Calculations on a free-standing 1.71 nm diameter [100] nanowire of NbP (space group I41md) (48 atoms per repeat, as Nb24P24) with RPBE on rescaled r²SCAN geometries yield a max. site magnetic moment of 0.60 Bohr magnetons, an algebraically smallest magnetic moment on any atom (largest moment defined as positive) of -0.41 Bohr magnetons and a summed site magnetic moments Σm_i per 48-atom cell of 1.10 Bohr magnetons.
Calculations on a freestanding 0.71-nm-thick (111)-oriented thin film of silver (space group Fm-3m, cubic) (3-atomic-layer slab, ordered N adsorption on the top side at a coverage of 6.9 × 10¹⁴ atoms/cm²) with RPBE on rescaled r²SCAN geometries yield a max. site magnetic moment of 0.00 Bohr magnetons.
With r2SCAN, we obtain for cleavage through a sheet of interstitial H in the (10-10) plane of GaN (space group P63mc) (wurtzite structure, 6.04 H per nm² or 1 per primitive cell of the plane, neutral cell, cut between atomic planes 1.84 Å apart, with Ga and N outermost on both sides) a largest magnetic moment on any atom after rigid separation by 0.25 Å of 0.16 Bohr magnetons, a largest magnetic moment on any atom after rigid separation by 0.45 Å of 0.14 Bohr magnetons, a largest magnetic moment on any atom after rigid separation by 0.65 Å of 0.12 Bohr magnetons, a largest magnetic moment on any atom after rigid separation by 0.9 Å of 0.14 Bohr magnetons, a largest magnetic moment on any atom after rigid separation by 1.4 Å of 0.21 Bohr magnetons and a largest magnetic moment on any atom after rigid separation by 2.2 Å of 0.24 Bohr magnetons.
With RPBE on rescaled r²SCAN geometries, we obtain for a freestanding 0.46-nm-thick (010)-oriented thin film of rhodium silicide (space group Pnma, orthorhombic) (3-atomic-layer-thick film) (remark: functionals differ widely on its moments) a max. site magnetic moment of 0.13 Bohr magnetons, an algebraically smallest magnetic moment on any atom (largest moment defined as positive) of 0.00 Bohr magnetons and a summed site magnetic moments Σm_i per 12-atom cell of 0.54 Bohr magnetons.
Calculations on a free-standing 0.59 nm diameter [001] nanowire of ZrSi2 (space group Cmcm) (6 atoms per repeat, as Zr2Si4) with RPBE on rescaled r²SCAN geometries yield a max. site magnetic moment of 0.40 Bohr magnetons, an algebraically smallest magnetic moment on any atom (largest moment defined as positive) of 0.00 Bohr magnetons and a summed site magnetic moments Σm_i per 6-atom cell of 0.80 Bohr magnetons.
Calculations on (100) cleavage through a layer of substitutional Ru on Cu sites in copper (space group Fm-3m, cubic) (Ru areal density 3.92 nm⁻², i.e. 1 per 4 in-plane primitive cells, uncharged cell, interlayer spacing 1.79 Å at the cut) with r2SCAN yield a largest magnetic moment on any atom after rigid separation by 0.56 Å of 0.70 Bohr magnetons, a largest magnetic moment on any atom after rigid separation by 0.65 Å of 0.79 Bohr magnetons, a largest magnetic moment on any atom after rigid separation by 0.9 Å of 1.03 Bohr magnetons, a largest magnetic moment on any atom after rigid separation by 1.4 Å of 1.25 Bohr magnetons, a largest magnetic moment on any atom after rigid separation by 2.2 Å of 1.31 Bohr magnetons and a max. atomic magnetic moment (rigid cleavage, fully separated) of 1.32 Bohr magnetons.
With PBEsol on rescaled r²SCAN geometries, we obtain for an unsupported Ø 0.96 nm nanowire with [100] axial orientation, made of trimolybdenum silicide (space group Pm-3n, cubic) (24 atoms per unit cell, composition Mo18Si6) a max. site magnetic moment of 0.19 Bohr magnetons, an algebraically smallest magnetic moment on any atom (largest moment defined as positive) of -0.02 Bohr magnetons and a summed site magnetic moments Σm_i per 24-atom cell of 1.11 Bohr magnetons.
Calculations on an unsupported Ø 0.64 nm nanowire with [100] axial orientation, made of dinickel silicide (space group Pnma, orthorhombic) (15 atoms per unit cell, composition Ni10Si5) with r2SCAN (remark: partly reconstructed from the ideal cut; magnetic here, unlike the bulk, perhaps spuriously; functionals differ widely on its moments) yield a max. site magnetic moment of 0.68 Bohr magnetons, an algebraically smallest magnetic moment on any atom (largest moment defined as positive) of -0.14 Bohr magnetons and a summed site magnetic moments Σm_i per 15-atom cell of 1.24 Bohr magnetons.
With RPBE on rescaled r²SCAN geometries, we obtain for a freestanding 0.39-nm-thick (111)-oriented thin film of hafnium nitride (space group Fm-3m, cubic) (3-layer slab, Hf-terminated on both sides) a max. site magnetic moment of 0.24 Bohr magnetons, an algebraically smallest magnetic moment on any atom (largest moment defined as positive) of 0.00 Bohr magnetons and a summed site magnetic moments Σm_i per 3-atom cell of 0.48 Bohr magnetons.
Calculations on decohesion between adjacent (001) planes in FeNi (space group P4/mmm, tetragonal) (L1_0 phase, Ni/Fe terminations, interlayer spacing of 1.77 Å at the cleavage plane) with PBEsol yield a largest magnetic moment on any atom after rigid separation by 0.15 Å of 2.58 Bohr magnetons, a largest magnetic moment on any atom after rigid separation by 0.3 Å of 2.63 Bohr magnetons, a largest magnetic moment on any atom after rigid separation by 0.45 Å of 2.67 Bohr magnetons, a largest magnetic moment on any atom after rigid separation by 0.6 Å of 2.70 Bohr magnetons, a largest magnetic moment on any atom after rigid separation by 0.8 Å of 2.74 Bohr magnetons and a largest magnetic moment on any atom after rigid separation by 1.05 Å of 2.76 Bohr magnetons.
With r²SCAN on rescaled PBEsol geometries, we obtain for a freestanding 1.1-nm-thick (110)-oriented thin film of cobalt (space group Fm-3m, cubic) (9-atomic-layer-thick film) (remark: a lower magnetic state may have been missed) a max. site magnetic moment of 2.00 Bohr magnetons, an algebraically smallest magnetic moment on any atom (largest moment defined as positive) of 1.84 Bohr magnetons and a summed site magnetic moments Σm_i per 9-atom cell of 17.09 Bohr magnetons.
Calculations on a freestanding 0.72-nm-thick (0001)-oriented thin film of tantalum nitride (space group P-6m2, hexagonal) (5 atomic layers, Ta-terminated on both sides, ordered H adlayer of 6.7 atoms/nm² on the top surface) with r2SCAN (remark: magnetic here, unlike the bulk, perhaps spuriously; functionals differ widely on its moments; not relaxed again in its lowest spin state; another spin state competes) yield a max. site magnetic moment of 0.17 Bohr magnetons, an algebraically smallest magnetic moment on any atom (largest moment defined as positive) of 0.00 Bohr magnetons and a summed site magnetic moments Σm_i per 11-atom cell of 0.35 Bohr magnetons.
With r2SCAN, we obtain for an unsupported Ø 0.63 nm nanowire with [001] axial orientation, made of Al3Hf (space group I4/mmm, tetragonal) (D0₂₂ structure, 16 atoms per repeat, Al12Hf4) (remark: partly reconstructed from the ideal cut; magnetic here, unlike the bulk, perhaps spuriously) a max. site magnetic moment of 0.34 Bohr magnetons, an algebraically smallest magnetic moment on any atom (largest moment defined as positive) of -0.02 Bohr magnetons and a summed site magnetic moments Σm_i per 16-atom cell of 1.09 Bohr magnetons.
With r2SCAN, we obtain for an unsupported Ø 0.48 nm nanowire with [10-10] axial orientation, made of rhenium (space group P63/mmc, hexagonal) (6 atoms/cell) (remark: magnetic here, unlike the bulk, perhaps spuriously; functionals differ widely on its moments; another spin state competes; another spin state is nearly tied, and may conduct very differently) a max. site magnetic moment of 0.10 Bohr magnetons, an algebraically smallest magnetic moment on any atom (largest moment defined as positive) of 0.04 Bohr magnetons and a summed site magnetic moments Σm_i per 6-atom cell of 0.48 Bohr magnetons.
With r2SCAN, we obtain for cleavage through a sheet of Cu on Ru sites in the (0001) plane of Ru (space group P63/mmc) (7.9 Cu per nm² or 1 per 2 primitive cells of the plane, neutral cell, cut between atomic planes 2.13 Å apart) (remark: r2SCAN probably overstates the clean faces' magnetism) a max. atomic magnetic moment (rigid cleavage, fully separated) of 0.93 Bohr magnetons.
With r2SCAN, we obtain for decohesion between adjacent (01-12) planes in tungsten carbide (space group P-6m2, hexagonal) (isostructural with WC, split between atomic planes initially 0.41 Å apart, exposing C on one face and W on the opposite face) (remark: r2SCAN probably overstates the clean faces' magnetism) a largest magnetic moment on any atom after rigid separation by 2.6 Å of 0.37 Bohr magnetons, a largest magnetic moment on any atom after rigid separation by 3.6 Å of 0.44 Bohr magnetons and a max. atomic magnetic moment (rigid cleavage, fully separated) of 0.39 Bohr magnetons.
With r2SCAN, we obtain for cleavage on the (0001) plane of V2AlC (space group P63/mmc) (MAX-phase structure, cut between atomic planes 2.15 Å apart, with V outermost on one side and Al on the other) (remark: r2SCAN probably overstates the clean faces' magnetism) a largest magnetic moment on any atom after rigid separation by 1.4 Å of 0.49 Bohr magnetons, a largest magnetic moment on any atom after rigid separation by 1.9 Å of 0.51 Bohr magnetons, a largest magnetic moment on any atom after rigid separation by 2.6 Å of 0.49 Bohr magnetons, a largest magnetic moment on any atom after rigid separation by 3.6 Å of 0.47 Bohr magnetons and a max. atomic magnetic moment (rigid cleavage, fully separated) of 0.47 Bohr magnetons.
Calculations on decohesion between adjacent (100) planes in indium arsenide (space group F-43m, cubic) (complementary In- and As-terminated surfaces, initial interplanar distance 1.53 Å at the cleavage plane) with r2SCAN yield a largest magnetic moment on any atom after rigid separation by 1.4 Å of 0.26 Bohr magnetons, a largest magnetic moment on any atom after rigid separation by 1.9 Å of 0.40 Bohr magnetons, a largest magnetic moment on any atom after rigid separation by 2.6 Å of 0.47 Bohr magnetons and a largest magnetic moment on any atom after rigid separation by 3.6 Å of 0.48 Bohr magnetons.
Calculations on a free-standing 0.48 nm diameter [100] nanowire of Ni (space group Fm-3m) (6 atoms per repeat) with RPBE on rescaled PBEsol geometries yield a max. site magnetic moment of 0.82 Bohr magnetons, an algebraically smallest magnetic moment on any atom (largest moment defined as positive) of 0.80 Bohr magnetons and a summed site magnetic moments Σm_i per 6-atom cell of 4.88 Bohr magnetons.
Calculations on (100) cleavage through a layer of substitutional W on Mo sites in molybdenum (space group Im-3m, cubic) (W areal density 2.52 nm⁻², i.e. 1 per 4 in-plane primitive cells, uncharged cell, interlayer spacing 1.58 Å at the cut) with r2SCAN (remark: r2SCAN probably overstates the clean faces' magnetism) yield a largest magnetic moment on any atom after rigid separation by 2.2 Å of 0.65 Bohr magnetons and a max. atomic magnetic moment (rigid cleavage, fully separated) of 0.81 Bohr magnetons.
With PBEsol on rescaled r²SCAN geometries, we obtain for a free-standing 1.34 nm diameter [100] nanowire of Os2Al3 (space group I4/mmm) (32 atoms per repeat, as Al19Os13) (remark: functionals differ widely on its moments; its moments gain little, and may vanish with more k-points) a max. site magnetic moment of 0.00 Bohr magnetons.
With RPBE on rescaled r²SCAN geometries, we obtain for a freestanding 1.83-nm-thick (112)-oriented thin film of titanium trialuminide (space group I4/mmm, tetragonal) (D0₂₂ (tI8) structure, thickness 8 atomic layers) (remark: functionals differ widely on its moments) a max. site magnetic moment of 0.00 Bohr magnetons.
With PBEsol on rescaled r²SCAN geometries, we obtain for a freestanding 0.83-nm-thick (101)-oriented thin film of iridium monosilicide (space group Pnma, orthorhombic) (slab of 12 atomic layers cleaved to leave Ir 0.21 Å above the underlying Si plane on each face) (remark: functionals differ widely on its moments) a max. site magnetic moment of 0.00 Bohr magnetons.
Calculations on an unsupported Ø 1.02 nm nanowire with [100] axial orientation, made of titanium monosilicide (space group Pnma, orthorhombic) (36 atoms per unit cell, composition Ti18Si18) with RPBE on rescaled r²SCAN geometries (remark: functionals differ widely on its moments) yield a max. site magnetic moment of 0.13 Bohr magnetons, an algebraically smallest magnetic moment on any atom (largest moment defined as positive) of 0.00 Bohr magnetons and a summed site magnetic moments Σm_i per 36-atom cell of 0.52 Bohr magnetons.